First-principles data

Task: estimate the AMSET without the carriers' screening of phonons (r2SCAN's bands fitted to HSE06's, with spin-orbit coupling) result for As2Te3 (Pnn2) (temperature: 300, bands: hse06, carriers: holes, doping: 19).
Answer: Fröhlich scattering fraction for holes in the impurity-free crystal at 300 K 72 %, Fröhlich scattering rate for holes in the pristine material at 300 K 26.1 per ps, AMSET-predicted p-type electrical conductivity at a carrier density of 10¹⁹ cm⁻³ and T = 300 K 118 S/cm and p-type Seebeck coefficient S (10¹⁹ cm⁻³, 300 K, AMSET) 300 μV K⁻¹

Task: estimate the AMSET (r2SCAN's bands fitted to HSE06's, with spin-orbit coupling) result for orthorhombic InGa12AlN14 (Pmc2_1).
Answer: Fröhlich scattering fraction for holes in the impurity-free crystal at 300 K 72 %, p-type power factor anisotropy at 300 K (AMSET, best-axis peak over worst-axis value at the same doping) 4.5, (S²σ)_max for hole doping along the highest-PF axis (AMSET, T = 300 K) 15.9 μW/(cm K²), AMSET-predicted p-type electrical conductivity at a carrier density of 10¹⁹ cm⁻³ and T = 300 K 41 S/cm and μ_h (p = 10¹⁹ cm⁻³, 300 K, AMSET) 26 cm²/(V s)

Q: What does AMSET (r2SCAN's bands fitted to HSE06's, with spin-orbit coupling) give for BeTe (P63mc)?
A: The Fröhlich scattering fraction for holes in the impurity-free crystal at 300 K is 77 %, the p-type power factor anisotropy at 300 K (AMSET, best-axis peak over worst-axis value at the same doping) is 1.1, the (S²σ)_max for hole doping along the highest-PF axis (AMSET, T = 300 K) is 20.9 μW/(cm K²), the AMSET-predicted p-type electrical conductivity at a carrier density of 10¹⁹ cm⁻³ and T = 300 K is 205 S/cm and the μ_h (p = 10¹⁹ cm⁻³, 300 K, AMSET) is 128 cm²/(V s).

Task: estimate the AMSET without the carriers' screening of phonons (r2SCAN's bands fitted to HSE06's, with spin-orbit coupling) result for orthorhombic SiAs2 (Pbam) (temperature: 300, bands: hse06, carriers: holes, doping: 19).
Answer: Fröhlich scattering fraction for holes in the impurity-free crystal at 300 K 40 %, Fröhlich scattering rate for holes in the pristine material at 300 K 6.0 per ps and p-type Seebeck coefficient S (10¹⁹ cm⁻³, 300 K, AMSET) 276 μV K⁻¹

Q: What does AMSET without the carriers' screening of phonons (r2SCAN's bands fitted to HSE06's, with spin-orbit coupling) give for Te5S (C2) (temperature: 300, bands: hse06, carriers: holes, doping: 19)?
A: The Fröhlich scattering fraction for holes in the impurity-free crystal at 300 K is 71 %, the Fröhlich scattering rate for holes in the pristine material at 300 K is 16.7 per ps and the p-type Seebeck coefficient S (10¹⁹ cm⁻³, 300 K, AMSET) is 232 μV K⁻¹.

Task: estimate the AMSET without the carriers' screening of phonons (r2SCAN's bands fitted to HSE06's, with spin-orbit coupling) result for AgInTe2 (I-42d).
Answer: Fröhlich scattering fraction for holes in the impurity-free crystal at 300 K 90 %, p-type power factor anisotropy at 300 K (AMSET, best-axis peak over worst-axis value at the same doping) 1.1, (S²σ)_max for hole doping along the highest-PF axis (AMSET, T = 300 K) 9.4 μW/(cm K²), AMSET-predicted p-type electrical conductivity at a carrier density of 10¹⁹ cm⁻³ and T = 300 K 105 S/cm and μ_h (p = 10¹⁹ cm⁻³, 300 K, AMSET) 66 cm²/(V s)

Task: estimate the AMSET (r2SCAN's bands fitted to HSE06's, with spin-orbit coupling) result for cubic ZrPtSn (F-43m) (temperature: 300, bands: hse06, carriers: holes, doping: 19).
Answer: Fröhlich scattering fraction for holes in the impurity-free crystal at 300 K 90 %, Fröhlich scattering rate for holes in the pristine material at 300 K 20.7 per ps, AMSET-predicted p-type electrical conductivity at a carrier density of 10¹⁹ cm⁻³ and T = 300 K 158 S/cm and p-type Seebeck coefficient S (10¹⁹ cm⁻³, 300 K, AMSET) 356 μV K⁻¹